| compound | symmetry | system | method | remark | result |
|---|---|---|---|---|---|
| aqueous cleavage of the Zn-O bond of Zn(OH)(H2O)2-OZn(OH)(H2O)2 (a cluster model of an oxide of In, Ga, Zn or Sn, such as IGZO or ITO) by HO2⁻ (keeping its O-O bond) | - | plus 3 explicit H2O, etchant conc. 1 M, route beginning with attachment of the incoming group to the metal | B3LYP-D4/C-PCM | this method missed its lab check; the metal has fewer neighbors than in many solids, so may react far more easily than its film; the metal may hold too few waters; ωB97M-V's barriers on metals are below measured ones; forms with a further bridge, which can be much lower, were left out | ΔG at 25 °C from the lower to the upper of the two points defining the ωB97M-V barrier 29.7 kJ/mol |
| zinc-blende InP | F-43m | C on In's site, charge -1, C relaxed off the site | r²SCAN | rough, as its electronic state depends on the k-points | C off-site displacement Δr 0.90 angstrom |
| the reaction Ru(acac)3* → Ru(acac)2* + acac* on Ru(10-15) precovered with 1.2 acac per nm² | - | 1.69 nm² cell, acac: acetylacetonate | RPBE//rev-vdW-DF2 | the barrier may be far too high, as the path may not begin at the reactant's lowest pose; the reactant is unbound in this method, so this means little | intrinsic activation energy of the surface step, from the adsorbed reactant 0.10 eV |
| Ge vacancy near the interface of coherently strained Ge on Si(001) | - | 2.2 Å on the Ge side of interface 1, site bonded to 4 Ge atoms | HSE | one site in one model | net magnetic moment (spin only) in charge state -2 0.00 Bohr magnetons; closest Ge–Ge distance across the vacancy at charge -2 2.74 angstrom |